a-SiO₂ with an OH site density of 4.1 sites/nm², TiCl4 adsorbed on a full inhibitor layer of acetic acid (bound by AcOH + OH* → C2H3O2* + H2O; 3.4 per nm²), at a gas pressure of 10 Pa, in a 1.45 nm² simulation cell | transition-state theory on ωB97M-V//r²SCAN+rVV10 (remark: not checked against measurements; one patch of a glass that a learned potential made; the slab has a lower form; with estimated vibrations) | log10 of the equilibrium fractional coverage by the intact molecule, ignoring reactions (250 °C): -5.1